DFT results

Q: What does r2SCAN meta-GGA give for cubic Cr2MgO4 (Fd-3m)?
A: The density is 4.42 g/cm³, the energy above competing phases is -48 meV/atom and the cohesive energy is 5.50 eV/atom.
When it is measured, the density is 4.414 g/cm³ (spinel, calculated from cell).

Task: estimate the GGA-PBEsol result for Ca2CuO3 (Immm).
Answer: density 4.34 g/cm³
Measurements on it find a density of 4.21 g/cm³ (single crystal, X-ray density).

Task: estimate the r2SCAN meta-GGA result for orthorhombic RuTi6B2 (Cmmm).
Answer: density 5.54 g/cm³, energy above competing phases 58 meV/atom, cohesive energy 5.72 eV/atom and states at Fermi level 0.96 per eV per atom

Task: estimate the r2SCAN meta-GGA result for orthorhombic YSeF (Pnma).
Answer: density 4.81 g/cm³, energy above competing phases -4 meV/atom and cohesive energy 5.73 eV/atom

Q: What does r2SCAN meta-GGA give for orthorhombic NiRbCsO3 (Ama2)?
A: The density is 4.31 g/cm³ and the cohesive energy is 3.64 eV/atom.

Q: What does r2SCAN meta-GGA give for Cs2KP (F-43m)?
A: The density is 3.69 g/cm³, the energy above competing phases is 52 meV/atom and the cohesive energy is 1.67 eV/atom.

Task: estimate the r2SCAN meta-GGA result for orthorhombic Cu7O8 (Fmmm).
Answer: density 5.71 g/cm³, energy above competing phases 45 meV/atom, cohesive energy 4.01 eV/atom and states at Fermi level 0.25 per eV per atom

Task: estimate the PBE+U result for monoclinic NiFeO5P (C2/c).
Answer: density 4.13 g/cm³

Task: estimate the r2SCAN meta-GGA result for USi2 (I41/amd).
Answer: density 8.71 g/cm³, cohesive energy 5.35 eV/atom and states at Fermi level 0.68 per eV per atom
Experiment gives it a density of 8.98 g/cm³ (body-centred tetragonal, theoretical density).

Q: What does GGA-PBE give for cubic SnPtTh (F-43m)?
A: The density is 11.43 g/cm³, the energy above competing phases is -99 meV/atom and the cohesive energy is 6.06 eV/atom.

Task: estimate the rev-vdW-DF2 result for orthorhombic SnTe (Pnma).
Answer: density 6.38 g/cm³, energy above competing phases 26 meV/atom and states at Fermi level 0.01 per eV per atom
In the lab, SnTe (rock salt, Fm-3m) shows a density of 6.4 g/cm³ (300 K).

Q: What does r2SCAN+rVV10 give for monoclinic PdRb2I5 (C2/m)?
A: The density is 4.59 g/cm³, the energy above competing phases is 56 meV/atom and the cohesive energy is 2.59 eV/atom.

Task: estimate the r2SCAN meta-GGA result for rhombohedral Eu3CaN2 (R3m).
Answer: density 5.95 g/cm³, energy above competing phases 3 meV/atom, cohesive energy 3.94 eV/atom and states at Fermi level 1.04 per eV per atom

Task: estimate the r2SCAN meta-GGA result for orthorhombic Al3AgTe5 (C222_1).
Answer: density 4.84 g/cm³, energy above competing phases 18 meV/atom and cohesive energy 3.27 eV/atom

Q: What does r2SCAN meta-GGA give for orthorhombic FeMoScB2 (Cmmm)?
A: The density is 6.47 g/cm³, the cohesive energy is 5.78 eV/atom and the states at Fermi level is 0.418 per eV per atom.

Task: estimate the r2SCAN meta-GGA result for orthorhombic Hg4Cu2S5 (Amm2).
Answer: density 7.08 g/cm³, energy above competing phases 54 meV/atom and cohesive energy 2.41 eV/atom

Q: What does r2SCAN meta-GGA give for HoScO3 (Cm)?
A: The density is 6.98 g/cm³ and the energy above competing phases is 45 meV/atom.

Q: What does r2SCAN+U give for BaNi2(AsO4)2 (R-3)?
A: The density is 5.26 g/cm³.

Task: estimate the r2SCAN+rVV10 result for orthorhombic Cs2Se3 (Cmc2_1).
Answer: density 4.51 g/cm³, energy above competing phases -35 meV/atom and cohesive energy 2.95 eV/atom

Q: What does HSE06 hybrid DFT give for hexagonal AuBaSb (P6_3/mmc)?
A: The density is 8.10 g/cm³ and the energy above competing phases is -130 meV/atom.

Task: estimate the GGA-PBE result for cubic GaCa2Li (Fm-3m).
Answer: density 2.47 g/cm³, energy above competing phases -5 meV/atom, cohesive energy 2.29 eV/atom and states at Fermi level 0.64 per eV per atom

Q: What does rev-vdW-DF2 give for hexagonal YHCl2 (P6_3/mmc)?
A: The density is 3.43 g/cm³ and the energy above competing phases is -50 meV/atom.

Q: What does r2SCAN meta-GGA give for rhombohedral Ni3Co14Th2 (R-3m)?
A: The density is 9.99 g/cm³, the energy above competing phases is 58 meV/atom, the cohesive energy is 4.90 eV/atom and the states at Fermi level is 0.86 per eV per atom.

Task: estimate the GGA-PBE result for RbCuS (P63/mmc).
Answer: density 4.17 g/cm³ and cohesive energy 3.12 eV/atom

Task: estimate the r2SCAN meta-GGA result for C15 Ir2Lu.
Answer: density 17.88 g/cm³, energy above competing phases 22 meV/atom, cohesive energy 7.07 eV/atom and states at Fermi level 0.55 per eV per atom

Task: estimate the GGA-PBE result for tetragonal Al4IrSrSi2 (P4/mmm).
Answer: density 4.91 g/cm³, energy above competing phases -52 meV/atom, cohesive energy 4.52 eV/atom and states at Fermi level 0.22 per eV per atom

Task: estimate the r2SCAN meta-GGA result for tetragonal RhRuBaSb2 (P4/nmm).
Answer: density 7.78 g/cm³, energy above competing phases 55 meV/atom, cohesive energy 4.42 eV/atom and states at Fermi level 0.56 per eV per atom

Q: What does r2SCAN meta-GGA give for monoclinic V3Mg2Cu2KO12 (C2/c)?
A: The density is 3.80 g/cm³, the energy above competing phases is 17 meV/atom and the cohesive energy is 5.32 eV/atom.

Task: estimate the r2SCAN meta-GGA result for rhombohedral NbHfN2 (R-3m).
Answer: density 11.10 g/cm³, energy above competing phases 100 meV/atom, cohesive energy 7.12 eV/atom and states at Fermi level 0.32 per eV per atom

Task: estimate the GGA-PBE result for cubic GaCoTaLi (F-43m).
Answer: density 10.12 g/cm³, energy above competing phases 10 meV/atom and cohesive energy 4.65 eV/atom

Task: estimate the r2SCAN meta-GGA result for tetragonal CrSrF4 (I4/mcm).
Answer: density 4.07 g/cm³, energy above competing phases 14 meV/atom and cohesive energy 4.97 eV/atom
In the lab, CrSrF4 (I-4c2) shows a density of 4.11 g/cm³ (direct density measurement).

Task: estimate the r2SCAN meta-GGA result for cubic InPtNa2 (F-43m).
Answer: density 7.55 g/cm³, energy above competing phases 78 meV/atom, cohesive energy 2.86 eV/atom and states at Fermi level 0.41 per eV per atom